At the hybrid DFT (HSE06) level, Au3RbS2 (space group No. 164) shows a formation enthalpy of -0.5 eV per atom.
According to DFT (LDA), ordered Ca0.5Sr2.5As2 (space group No. 164) has a formation enthalpy of -1.1 eV per atom.